DFT results

WO₃ (P2₁/c, No. 14), Rh_W center / hybrid DFT (HSE06) / d_NN(Rh–O) at q = +3: 1.77 Å / displacement of Rh from the lattice site in charge state +3: 0.23 Å / d_NN(Rh–O) at q = +1: 1.75 Å / displacement of Rh from the lattice site in charge state +1: 0.22 Å / d_NN(Rh–O) at q = 0: 1.75 Å / displacement of Rh from the lattice site in charge state 0: 0.21 Å